We ran MACE-MPA-0 (machine-learned potential) on WTiO$_{4}$ in P2$_{1}$ and found that its atomic volume is 10.8 Å³/atom.

When Pt$_{2}$SnGeSe$_{2}$ in P2$_{1}$ is calculated with PET-OMat-S (machine-learned potential), the atomic volume is 20.3 Å³/atom.

When Ba$_{3}$Cu$_{6}$Si$_{2}$Ge in C2/m is calculated with SevenNet-l3i5 (machine-learned potential), the atomic volume is 21.9 Å³/atom.

When V-phase Sc$_{2}$AlSi$_{2}$ is calculated with DFT (LDA), the atomic volume is 16.6 Å³/atom.

We ran DFT-r2SCAN on CsRb$_{2}$Au$_{3}$SbAs in R3m and found that its atomic volume is 33.1 Å³/atom.

When CsRbMn$_{2}$Br$_{6}$ in P-6m2 is calculated with WC (remark: not the ground state), the atomic volume is 30.7 Å³/atom.

We ran DFT-r2SCAN on Sc$_{2}$ZrIn in I4/mmm and found that its atomic volume is 22.7 Å³/atom.

We ran DFT-PBEsol on Ba$_{4}$Mg$_{5}$Y in P4/mmm and found that its atomic volume is 36.1 Å³/atom.

We ran SevenNet-0 (machine-learned potential) on Ta$_{5}$Nb$_{4}$Pd in P4/mmm and found that its atomic volume is 18.0 Å³/atom.

We ran DFT-PBEsol on BaSrPbS$_{4}$ in P2$_{1}$/m and found that its atomic volume is 28.1 Å³/atom.

We ran DFT-PBEsol on SrScAgTe$_{3}$ in P2$_{1}$/m and found that its atomic volume is 28.3 Å³/atom.

We ran PET-OMat-S (machine-learned potential) on Hf$_{3}$Se$_{4}$ in C2/m and found that its atomic volume is 22.2 Å³/atom.

We ran rVV10 on RhPoAt in C2/m and found that its atomic volume is 30.5 Å³/atom.

When Mg3PdAl in Pmmn is calculated with BEEF-vdW (remark: doubtful: it relaxed to a cell whose proportions differ from the given one's by over 8%), the atomic volume is 19.6 Å³/atom.

We ran DFT-PBEsol on Zr2TiGa2 in P4/mbm and found that its atomic volume is 18.4 Å³/atom.

We ran DFT-r2SCAN on LaLuCu$_{2}$O$_{5}$ in Cm and found that its atomic volume is 12.9 Å³/atom.

When Fe$_{6}$Pt$_{5}$Ni in Immm is calculated with DFT-r2SCAN, the atomic volume is 13.5 Å³/atom.

We ran DFT-PBEsol on AuCoS$_{2}$ in R-3m and found that its atomic volume is 16.4 Å³/atom.

We ran rVV10 on Ni$_{3}$GeTe$_{2}$ in P6$_{3}$/mmc and found that its atomic volume is 19.0 Å³/atom.

When BaSr$_{2}$O$_{3}$ in Immm is calculated with DFT-PBEsol, the atomic volume is 18.1 Å³/atom.

When Au3AgBi2In2 in Pmmm is calculated with HISS, the atomic volume is 22.2 Å³/atom.

We ran DFT-r2SCAN on Nb$_{6}$AlSi$_{2}$C$_{3}$ in Cmcm and found that its atomic volume is 14.1 Å³/atom.

When In$_{3}$GaAs$_{4}$ in Pm-3m is calculated with MS-B86bl, the atomic volume is 22.2 Å³/atom.

When Ra$_{2}$IBr$_{7}$ in P1 is calculated with PET-MAD-S 1.6 (machine-learned potential), the atomic volume is 36.6 Å³/atom.